DFT results

Formula & Space group & System & Functional & Result \\
\hline
AgV3S6 & P31m & double counting: fixed, kelvin: 600 & PBEsol+DMFT at 600 K with a fixed double counting, paramagnetic & DMFT-calculated electronic gap of the paramagnet 0.0 eV; ratio of the DMFT effective mass to the band mass 1.9; Sommerfeld parameter γ per f.u. in dynamical mean-field theory (DMFT) 81.3 mJ/(mol K²); largest screened local moment along one axis from paramagnetic DMFT 0.8 μ_B; largest single-axis instantaneous local moment from dynamical mean-field theory 1.95 μ_B \\
sodium lithium fluoride NaLi$_{4}$F$_{5}$ & I4/m, #87 & - & r2SCAN & B$_{0}$ 70 GPa \\